Calculated properties

monoclinic ZrO2 (#14), substitutional Pb impurity at the Zr site, charge +1, spin 1/2, about C1 symmetry, nucleus: Zr with 7 O at 2.06 to 2.28 Å, 2.13 Å from the atom with the most spin by r2SCAN on HSE06 geometries (remark: the isotropic part is numerically unsure by about 3 MHz; the isotropic part lacks core polarization; in a test radical the isotropic part was over 25% off the all-electron value) => isotropic ⁹¹Zr hyperfine coupling a 7.66 MHz
ordered Hf0.5Zr0.5O2 (#7), substitutional Ga impurity at the Hf site adjacent to a substitutional Al impurity at the Hf site, polar orthorhombic phase, Hf and Zr in alternate (001) planes, charge -1, spin 1/2, about C1 symmetry, nucleus: Zr with 7 O at 2.05 to 2.34 Å, 3.5 Å from the atom with the most spin by DFT-HSE06 (remark: this charge is never the stable one; the isotropic part is numerically unsure by about 3 MHz; the isotropic part lacks core polarization) => isotropic ⁹¹Zr hyperfine coupling a 3.03 MHz
wurtzite AlN (P63mc), B on Al's site next to Zr on Al's site, charge -1, spin 1, about Cs symmetry, nucleus: Zr with 5 N at 2.13 to 2.60 Å, part of the defect and with the most spin by DD-PBE0 on HSE06 geometries (remark: hardly checked against measurements for such a metal; sensitive to the k-mesh; much of the isotropic part may be the PAW potential's error; the isotropic part is numerically unsure by about 3 MHz; the orbital term is left out, and may be large; the isotropic part lacks core polarization) => isotropic ⁹¹Zr hyperfine coupling a 14.2 MHz